Calculations on a neutral In vacancy in Ni6In2BiSb in P-6m2 (30-atom cell, from the pure elements) with LDA (remark: doubtful: it includes the strain energy of another functional's geometry) yield a defect formation energy of 3.17 eV.
With PET-OMat-S (machine-learned potential), we obtain for Y5Bi4S in I4/m a bulk elastic modulus of 57 GPa.
With PBEsol, we obtain for Ti3FeN in Cmcm a theoretical VBM–CBM gap of 0.00 eV.
Calculations on the (110) surface of FeCo3Ga2 in P4/mmm (6.0 Å film) with PBEsol yield a mean density of states in a window of roughly ±0.2 eV centred on E_F of 0.878 states/eV per atom, a spin polarisation of the electronic states near the Fermi level of -35.51 % and a largest atomic spin magnetic moment of 2.849 Bohr magnetons.
With r2SCAN, we obtain for PbCd3Se4 in I-42m a formation energy per atom of -0.65 eV/atom.
With PBEsol, we obtain for a neutral tantalum-on-aluminum antisite defect (TaAl) in TaAl in P6_3/mmc (36 atoms/cell) a mean density of states in a window of roughly ±0.4 eV centred on E_F of 0.560 states/eV per atom.
With PBEsol, we obtain for a (001)-oriented film of Nb2Co7 (approximately 12 Å thick) a work function of 5.00 eV.
Calculations on Co3Al in Fm-3m with PBEsol yield a unit cell dimension a of 5.599 Å, a D_calc of 7.710 g cm⁻³, a mean NN distance of 2.425 Å and a minimum nearest-neighbour distance of 2.425 Å.
Calculations on substitutional polonium on the tellurium site (PoTe) (site 2 of 2) in Sn6S2SeTe3 in C2/m (1 out of 9) with PBEsol yield an energy of substitution of 0.36 eV.
Calculations on ZrSn3S8 in Cm with rev-vdW-DF2 yield an atomic volume of 23.0 Å3/atom.
Calculations on Pd substituting for Cu in CuSiO3 in Pmma (1 in 6) with r2SCAN+rVV10 (remark: not the ground state) yield a total spin magnetic moment of the cell of 5 Bohr magnetons and a largest atomic spin magnetic moment of 0.728 Bohr magnetons.
With HSE03, we obtain for stannite copper zinc germanium selenide a theoretical energy gap between occupied and unoccupied states of 0.694 eV.